First-principles data

transition-state theory on optB88-vdW//r2SCAN+rVV10 run on amorphous SiO2 surface with an OH density of 4.1 nm⁻², reaction Ru(chd)(CO)3 → Ru(chd)(CO)2* + CO (Ru(chd)(CO)3 = tricarbonyl(1,3-cyclohexadiene)ruthenium) at a full inhibitor layer of (dimethylamino)trimethylsilane (bound by SiMe3(NMe2) + H* → SiC3H9* + C2H7N; 2.8 per nm²), less one molecule per cell,, 1.45 nm² supercell, gas pressure 10 Pa (remark: not checked against measurements; a product has no bond to the surface, and might desorb; one patch of a glass that a learned potential made; the slab has a lower form; with estimated vibrations) finished: log10 of the net rate per site in s⁻¹, ignoring competing reactions (150 °C) = -10.1, log10 of the net rate per site in s⁻¹, ignoring competing reactions (250 °C) = -8.2, log10 of the net rate per site in s⁻¹, ignoring competing reactions (350 °C) = -7.0